According to PET-MAD-S 1.6 (machine-learned potential), Ge8Si3Sn (Pmm2) has a formation energy of 0.03 eV/atom.

At the r²SCAN+SOC level, N4TaV2Zr (Pmm2) shows a formation energy of -1.31 eV/atom.

According to r²SCAN+rVV10, F2Fe2OS2Sr2 (I4/mmm) has a formation energy of -2.43 eV/atom.

According to HSE06, TiSn2 (I4/mmm) (remark: doubtful: it includes the strain energy of another functional's geometry) has a formation energy of -0.07 eV/atom.

According to HSE06, Ga2Ir2MgZn (P-3m1) has a formation energy of -0.43 eV/atom.

At the r²SCAN+SOC level, Ag4GaZn2 (Cmmm) (remark: doubtful: it includes the strain energy of another functional's geometry) shows a formation energy of 0.03 eV/atom.

At the r2SCAN level, MoNi (Pmma) shows a formation energy of 0.02 eV/atom.

According to LDA, IrOPY (P4/nmm) (remark: doubtful: it includes the strain energy of another functional's geometry) has a formation energy of -2.15 eV/atom.

At the r²SCAN+SOC level, PbZn3TeS3 (Pm) shows a formation energy of -0.66 eV/atom.

According to AM05, Ga5Zn3 (R-3m) (remark: doubtful: it includes the strain energy of another functional's geometry) has a formation energy of 0.04 eV/atom.

At the HSE06 level, In2Al3AsP4 (R3m) shows a formation energy of -0.54 eV/atom.

According to r2SCAN, NaMoTl2F6 (Fm-3m) has a formation energy of -2.48 eV/atom.

According to HSE06, TaWCoRu5 (Immm) has a formation energy of -0.03 eV/atom.

According to optB86b-vdW, AlCu2Sn3 (Fmm2) has a formation energy of 0.01 eV/atom.

According to rev-vdW-DF2, HfS3Se5Sn3 (P3m1) (remark: doubtful: it includes the strain energy of another functional's geometry) has a formation energy of -0.64 eV/atom.

According to LDA, yttrium monoaluminate (P2_1/m) has a formation energy of -3.63 eV/atom. When YAlO3 (perovskite, Pnma) is measured, the formation enthalpy is -1813.4 kJ/mol (298 K).